{"formula": "Cs₂OsO₂Cl₄", "sg": "C2/m, #12", "xc": "r²SCAN", "remark": "doubtful", "orientationally averaged effective hole mass (harmonic average) [m₀]": 4.452}
{"formula": "LaBiO₂Br₂", "sg": "P4mm, #99", "xc": "GGA-PBEsol", "orientationally averaged effective hole mass (harmonic average) [m₀]": 1.485, "polycrystalline shear modulus in the Voigt-Reuss-Hill approximation [GPa]": 26.47, "E_Hill [GPa]": 66.55, "elastic modulus C11 [GPa]": 126.0, "elastic modulus C12 [GPa]": 54.20}
{"formula": "CdTiSeO₆", "sg": "P312, #149", "xc": "r2SCAN+rVV10", "remark": "doubtful", "orientationally averaged effective hole mass (harmonic average) [m₀]": 1.976}
{"formula": "Ge₂As₂O", "sg": "Cmc2₁, #36", "xc": "vdW-DF3-opt2", "orientationally averaged effective hole mass (harmonic average) [m₀]": 0.336}
{"formula": "Ca₂MgTe₃", "sg": "Cmcm, #63", "xc": "optB88-vdW", "orientationally averaged effective hole mass (harmonic average) [m₀]": 0.349}
{"formula": "InBr₂I", "sg": "C2/m, #12", "xc": "rVV10", "remark": "doubtful", "orientationally averaged effective hole mass (harmonic average) [m₀]": 1.196}
{"formula": "ZnTaNO₂", "sg": "I4/mcm, #140", "xc": "r2SCAN+D3(BJ)", "orientationally averaged effective hole mass (harmonic average) [m₀]": 0.403}
{"formula": "Sr₂HfTe₄", "sg": "Pbam, #55", "xc": "GGA-PBEsol", "remark": "doubtful: the gap is so narrow that the bands may be inverted", "orientationally averaged effective hole mass (harmonic average) [m₀]": 0.311}
{"formula": "Zn2ZrTiO6", "sg": "R3", "xc": "N12", "orientationally averaged effective hole mass (harmonic average) [m₀]": 2.414}
{"formula": "Cs2KRbAu4Se4", "sg": "Imm2", "xc": "r²SCAN", "orientationally averaged effective hole mass (harmonic average) [m₀]": 0.861, "highest Gamma-point phonon wavenumber of the calculated cell [1/cm]": 229.7, "energy relative to the composition-weighted average of CsRbAu₂Se₂ and CsKAu₂Se₂ in their Amm2 forms [meV atom⁻¹]": 0.281}
{"formula": "AgTlTe", "sg": "Cmcm", "xc": "HSE", "orientationally averaged effective hole mass (harmonic average) [m₀]": 0.362}
{"formula": "ZrTi₂S₃H₃Br₃", "sg": "Cm, #8", "xc": "r2SCAN+D3(BJ)", "orientationally averaged effective hole mass (harmonic average) [m₀]": 1.207, "highest Gamma-point phonon wavenumber of the calculated cell [1/cm]": 1316, "energy relative to the composition-weighted average of ZrSHBr and TiSHBr in their R3m forms [meV atom⁻¹]": 13.62}
{"formula": "ScCuSnS₃", "sg": "Cmc2₁, #36", "xc": "r2SCAN+rVV10", "orientationally averaged effective hole mass (harmonic average) [m₀]": 0.928}
{"formula": "RbAgMgCl₄", "sg": "I4mm, #107", "xc": "GGA-PBEsol", "orientationally averaged effective hole mass (harmonic average) [m₀]": 2.461}
{"formula": "Tl₂ZrCl₄I₂", "sg": "C2/m, #12", "xc": "SOGGA", "orientationally averaged effective hole mass (harmonic average) [m₀]": 0.742}
{"formula": "ordered Mo₀.₇₅W₀.₂₅S₃", "sg": "P1, #1", "xc": "HLE17", "orientationally averaged effective hole mass (harmonic average) [m₀]": 1.726}